{"compound": "CuAl3", "space_group": "P4/mmm", "system": "(110) surface, 5.9 Å film", "method": "SevenNet-0 (machine-learned potential)", "surface energy σ [J m⁻²]": 0.77}
{"compound": "orthorhombic BaH2(010) slab", "system": "8.2 Å film", "method": "PBEsol", "EA [eV]": 1.16}
{"compound": "GaAl3PAs3(010) slab", "space_group": "Cm", "system": "4.0 Å film", "method": "HSE06@PBE", "calculated bandgap [eV]": 2.61}
{"compound": "TiIn", "space_group": "P-6m2", "method": "PBE", "net magnetic moment μ [μ_B/atom]": 0.23}
{"compound": "Al2InGaO6", "space_group": "R3", "method": "PBEsol", "average electron effective mass [m0]": 0.31}
{"compound": "delta′-NbN(10-10) slab", "system": "7.7 Å film", "method": "PBEsol", "surface energy σ [J m⁻²]": 2.54}
{"compound": "SrGa2Al2", "space_group": "Imm2", "system": "neutral Sr-on-Al antisite (5-fold site), 25-atom cell", "method": "PBEsol", "mean outward relaxation of the nearest neighbours around the defect [Å]": 0.379, "maximum change in position of a host atom [Å]": 0.583}
{"compound": "MgZr2O5(001) slab", "space_group": "Cmcm", "system": "5.2 Å film", "method": "SevenNet-0+D3(BJ) (machine-learned potential)", "surface energy σ [J m⁻²]": 1.71}
{"compound": "YScInN3(11-20) slab", "space_group": "P3m1", "system": "5.0 Å film", "method": "PBE", "surface energy σ [J m⁻²]": 2.11}
{"compound": "zincblende GaN(110) slab", "space_group": "F-43m", "system": "6.4 Å film", "method": "r2SCAN", "EA [eV]": 4.16, "expt.": "GaN (P63mc): electron affinity = 4.1 eV (n-type)"}
{"compound": "ZrTaC2", "space_group": "R-3m", "system": "neutral Zr-on-Ta antisite, 28-atom cell", "method": "PBE", "density of states within about 0.4 eV of the Fermi energy [states/eV per atom]": 0.262}
{"compound": "rocksalt InN(001) slab", "system": "9.3 Å film", "method": "r2SCAN", "E_vac − E_F [eV]": 4.31}
{"compound": "In3GaSe3S", "space_group": "P3m1", "method": "PBE+D3(BJ)", "calculated max. energy gap near E_F [eV]": 0.454, "calculated energy gap between occupied and unoccupied states [eV]": 0.454}
{"compound": "TaNbVN3", "space_group": "R3", "method": "r2SCAN", "density of states within about 0.4 eV of the Fermi energy [states/eV per atom]": 0.098}
{"compound": "InGaPAs", "space_group": "R3m", "system": "(11-20) surface, 10.3 Å film", "method": "PBE+D4", "valence band maximum below the vacuum level [eV]": 5.08}
{"compound": "In2SbBi(010) slab", "space_group": "P21/m", "system": "4.8 Å film", "method": "PBEsol", "surface energy σ [J m⁻²]": 0.41}
{"compound": "Ge2CO2", "space_group": "I-4m2", "system": "2D slab, 2 layers", "method": "PBE+D3", "calculated bandgap [eV]": 1.55}
{"compound": "CoNi2Al3", "space_group": "P-3m1", "system": "aluminum-site tin (next to 2 Co and 6 Ni), 1 in 18", "method": "r2SCAN+rVV10", "substitution energy E_sub [eV]": 1.70}
{"compound": "ordered Ta0.25Nb0.75C(11-20) slab", "space_group": "R-3m", "system": "7.9 Å film", "method": "PBEsol", "nearest-neighbor distance averaged over all atoms [Å]": 2.140, "z_max − z_min of the slab's atomic positions [Å]": 6.291, "shortest interatomic contact [Å]": 2.070}
{"compound": "BaAu2(11-20) slab", "space_group": "P6/mmm", "system": "12.0 Å film", "method": "r2SCAN", "calculated bandgap [eV]": 0.00}
{"compound": "TiS2", "space_group": "P-3m1", "system": "2D slab, 5 layers", "method": "PBE+D3(BJ)", "cleaving energy [J m⁻²]": 0.57}
{"compound": "MoSe2", "system": "2D slab", "method": "r2SCAN", "EA [eV]": 4.05}
{"compound": "HfWN2", "space_group": "P-6m2", "system": "nitrogen-site oxygen, 1 in 18", "method": "PBEsol", "density of states within about 0.4 eV of the Fermi energy [states/eV per atom]": 0.403}
{"compound": "orthorhombic GeS", "system": "2D slab, 2 layers", "method": "r2SCAN", "remark": "doubtful", "hole eff. mass (directional harmonic avg.) [m0]": 0.380}